Calculated properties

When an In atom (with a share of the trapped electrons; neighbours O at 2.19, 2.19, 2.25, 2.25 and 2.28 Å; nearest metal Zn at 3.01 Å; 3.05 Å from the defect) at interstitial H (charge -1; as a hydroxyl; nearest metals Ga at 2.3 Å, Zn at 2.4 Å, Zn at 2.7 Å, Zn at 2.8 Å and In at 3.0 Å) in amorphous In-Ga-Zn oxide (In:Ga:Zn = 1:3:6) is calculated with HSE06 on r2SCAN geometries (remark: such values missed their lab check, which had only other elements; a learned potential made the glass; metals trap two of the electrons, and in HSE06 such forms are almost never as stable as charge +1), the C_Q(¹¹⁵In) is -84 MHz and the η_Q is 0.55.
We ran DFT (PBEsol) on the band of the N-H stretch of weakly hydrogen-bonded NH bonded to Hf and Si (one mode per cell) at the reacting site after the step N-H* + Hf(NMe2)4 → N-Hf(NMe2)3* + HNMe2 on β-Si3N4(0001) with 6.0 NH2 and 6.0 NH per nm² (1.5 nm² cell) (remark: not checked against measurements; the product may have lower forms; rough, from few k-points) and found that its in-plane IR intensity per cell (x + y) is 110 km/mol.
We ran RPBE//rev-vdW-DF2 on N2H4* → 2 NH2* on acac-precovered Ru(0001) (1.9 acac/nm²) (1.59 nm² cell, acac: acetylacetonate) (remark: any barrier to entering the layer is left out) and found that its TS energy vs. gas-phase reactant is -0.53 eV.
We ran PBE0-D3(BJ) on r2SCAN+rVV10 geometries on the reaction Si-H + HF → Si-F + H2 of one molecule with one Si-H bond in amorphous Si36N22C28H54 (SiCN:H, [H] = 39 at.%) (H bound to 1 Si is displaced from Si with 1 H and 3 C ligands, at a single representative 1.49 Å bond) (remark: barely checked against measurements; the glass is a bond-switching model; probably about 0.2 eV too low, to judge by coupled cluster on molecules) and found that its TS energy (relative to the isolated molecule and bare glass) is 1.33 eV and its activation energy E_a from the lowest-energy pre-reaction state at the bond is 1.67 eV.